formula  symmetry  case  theory  remark  result
fluorite-type TiH$_{2}$  -  (110) facet, 10.9 Å thin film  r²SCAN  -  average DOS within approximately ±0.2 eV of the Fermi level 0.504 states/eV per atom
La2Bi  I4/mmm  (100) surface, 9.3 Å film  PBEsol  -  average DOS within approximately ±0.2 eV of the Fermi level 1.391 states/eV per atom
Ni$_{2}$Cu$_{3}$  Immm, #71  -  vdW-DF-C09  doubtful  average DOS within approximately ±0.2 eV of the Fermi level 0.762 states/eV per atom
YIn$_{3}$  -  (111) surface slab, ~11 Å thick  PBE  doubtful  average DOS within approximately ±0.2 eV of the Fermi level 0.523 states/eV per atom
Ta$_{2}$NbSi$_{6}$  C222, #21  (001) facet, 19.8 Å thin film  PBEsol  -  average DOS within approximately ±0.2 eV of the Fermi level 0.578 states/eV per atom
TiAs  P6$_{3}$/mmc, #194  (11$\bar{2}$0) facet, 7.3 Å thin film  r2SCAN+rVV10  -  average DOS within approximately ±0.2 eV of the Fermi level 0.795 states/eV per atom
LiCo2GaO4  C2/m  (010) surface, 5.7 Å film  PBEsol  -  average DOS within approximately ±0.2 eV of the Fermi level 0.767 states/eV per atom
ordered Hf$_{0.25}$Ti$_{0.75}$  P4/mmm, #123  -  PBEsol  -  average DOS within approximately ±0.2 eV of the Fermi level 1.801 states/eV per atom
V4GaS8  F-43m  (001) surface, 14.4 Å film  PBEsol  -  average DOS within approximately ±0.2 eV of the Fermi level 0.527 states/eV per atom; spin polarization near E$_{F}$ 13.01 %; maximum local spin moment 1.105 Bohr magnetons
TaTiO$_{4}$  Cmmm, #65  (010) facet, 13.6 Å thin film  PBE  -  average DOS within approximately ±0.2 eV of the Fermi level 0.414 states/eV per atom; spin polarization near E$_{F}$ 70.17 %; maximum local spin moment 0.407 Bohr magnetons
ordered Ta$_{0.5}$Nb$_{0.5}$As$_{0.5}$P$_{0.5}$  Imm2, #44  (100) facet, 10.2 Å thin film  LDA  -  average DOS within approximately ±0.2 eV of the Fermi level 0.503 states/eV per atom
Li2IrGa  F-43m  (110) surface, 4.2 Å film  PBEsol  -  average DOS within approximately ±0.2 eV of the Fermi level 0.403 states/eV per atom
TaB  -  (001) film, about 8 Å thick, with Nb for the outermost Ta  BLYP  doubtful  average DOS within approximately ±0.2 eV of the Fermi level 0.285 states/eV per atom
HfZrN2  I41/amd  (101) surface, 8.1 Å film  PBE  -  average DOS within approximately ±0.2 eV of the Fermi level 0.490 states/eV per atom
ordered W$_{0.5}$Mo$_{0.5}$  Cmmm, #65  -  PBE  -  average DOS within approximately ±0.2 eV of the Fermi level 0.541 states/eV per atom; mean Fermi velocity ⟨v$_{F}$⟩ 7.523 10⁵ m/s
fcc Au  -  (111) facet, 4.7 Å thin film  PBE  doubtful  average DOS within approximately ±0.2 eV of the Fermi level 0.313 states/eV per atom